Task: estimate the r2SCAN+rVV10 result for lutetium trichloride (#148).
Answer: mean atomic volume 28.1 A^3/atom